Q: What does hybrid DFT (HSE06) give for monoclinic ordered Si0.25Ge0.75O2 (space group P2, monoclinic) (remark: doubtful: it includes the strain energy of another functional's geometry)?
A: The energy of mixing from GeO2 and SiO2 in the Pbcn structure is 12.36 meV/atom.

Task: estimate the hybrid DFT (HSE06) result for orthorhombic ordered Si0.5Ge0.5O2 (space group Pnc2, orthorhombic) (remark: doubtful: it includes the strain energy of another functional's geometry).
Answer: energy of mixing from GeO2 and SiO2 in the Pbcn structure 21.13 meV/atom